rev-vdW-DF2 predicts that the elementary step CH2NHC* → CH2NC* + H* on the Ni-terminated (100) surface of δ-Ni2Si (axes b < a < c) (remark: this method missed its lab check) has an activation barrier from the adsorbed reactant of 0.91 eV.
detailed balance with unit sticking on r²SCAN+rVV10//rev-vdW-DF2 gives adsorbed SiI2 on Si-terminated C54-TiSi2(111) (remark: the same calculation in rev-vdW-DF2 missed its lab check on binding energies; some starts fell apart, so it may be short-lived) a log10 of the desorption rate constant in s⁻¹ (200 °C) of -7.7, a log10 of the desorption rate constant in s⁻¹ (300 °C) of -3.4 and a log10 of the desorption rate constant in s⁻¹ (400 °C) of -0.4.